DFT results

## Mg3SeS2 [Pm]
DSH results
calculated energy gap: 4.91 eV

## WMoSeTe3 [P3m1], Bi_Mo (site 1 of 2), 1 in 6
DFT (r2SCAN) results
remark: doubtful: it includes the strain energy of another functional's geometry
ΔE_sub: 3.97 eV

## W2Se3Te [P2/m]
r2SCAN+D3(BJ) results
volume per atom: 21.8 A^3/atom

## Y4Ru3Ni, (100)-oriented slab, about 7 Å thick ({110} on the underlying cubic axes), with Pd for the outermost Ni
DFT (PBEsol) results
work function: 3.90 eV